First-principles data

## TiWO5 (No. 6)
PBEsol results
mean atomic volume: 11.9 Å^3/atom

## In2GaYN4 (No. 6), uniaxial strain ∥ [001]: -1%
r2SCAN results
mean atomic volume: 15.0 Å^3/atom

## HfZr2Ti3N6 (P3m1)
SevenNet-0 (machine-learned potential) results
mean atomic volume: 10.9 Å^3/atom

## Co2ZrSi2 (No. 139)
PBEsol results
mean atomic volume: 13.2 Å^3/atom

## CuAu-ordered GaAlAs2 (P-4m2)
GFN1-xTB (tight binding) results
mean atomic volume: 22.8 Å^3/atom

## ordered Sb2Se1.5Te1.5 (No. 12), at p = 6 GPa
MACE-MPA-0+D3(BJ) (machine-learned potential) results
mean atomic volume: 26.0 Å^3/atom

## Zn2Sc2S5 (P-3m1)
LDA results
mean atomic volume: 17.7 Å^3/atom

## zinc-blende Si0.5Ge0.5, biaxial ε_∥ = -0.5%, (001) plane
PBE results
mean atomic volume: 21.9 Å^3/atom

## MgCd2S2Se (No. 156), at p = 2 GPa
LDA results
mean atomic volume: 24.1 Å^3/atom

## NbWSi4 (No. 12), biaxial ε_∥ = -2%, (001) plane
r2SCAN results
mean atomic volume: 13.6 Å^3/atom

## RuCo (No. 156), uniaxial strain ∥ [0001]: +0.8%
PBEsol results
mean atomic volume: 12.0 Å^3/atom

## hexagonal perovskite CsMgCl3
LDA results
mean atomic volume: 25.9 Å^3/atom